## AuCuAg [I4mm]
PBE results
remark: doubtful
Fermi velocity averaged over the Fermi surface: 10.46 10⁵ m/s

## bcc Au
WC+SOC results
Fermi velocity averaged over the Fermi surface: 13.53 10⁵ m/s

## SrGeP2 [P3m1]
PBEsol results
Fermi velocity averaged over the Fermi surface: 1.903 10⁵ m/s

## GaInNSb [R3m]
PBE results
remark: doubtful
Fermi velocity averaged over the Fermi surface: 4.346 10⁵ m/s

## InAl2 [I4/mmm], at 4 GPa
r2SCAN+rVV10 results
remark: doubtful
Fermi velocity averaged over the Fermi surface: 12.31 10⁵ m/s

## PtRhMo2 [Pmm2], +0.8% biaxial strain in the (100) plane
r2SCAN results
remark: doubtful
Fermi velocity averaged over the Fermi surface: 4.281 10⁵ m/s

## SnInAg2 [Cmmm]
PBE results
Fermi velocity averaged over the Fermi surface: 11.10 10⁵ m/s
shear modulus (VRH average): 5.89 GPa
Young's modulus (Voigt–Reuss–Hill average): 17.16 GPa
Poisson's ratio (Hill): 0.456
polycrystalline P-wave velocity: 2.909 km s⁻¹
transverse wave speed cT in a polycrystalline solid: 0.830 km s⁻¹

## NiAs-type ScTe, +1% biaxial strain in the (0001) plane
LDA results
remark: doubtful
Fermi velocity averaged over the Fermi surface: 3.379 10⁵ m/s

## AlTi [Cmmm]
revTPSS results
remark: doubtful
Fermi velocity averaged over the Fermi surface: 3.750 10⁵ m/s

## InAlNSb [P3m1], +1.5% shear strain between [11-20] and [1-100]
PBEsol+D3 results
remark: doubtful
Fermi velocity averaged over the Fermi surface: 3.998 10⁵ m/s

## ScNi [Pm-3m], +3% biaxial strain in the (001) plane
WC results
Fermi velocity averaged over the Fermi surface: 5.686 10⁵ m/s

## CsCl-type FeCo
WC results
remark: doubtful
Fermi velocity averaged over the Fermi surface: 3.445 10⁵ m/s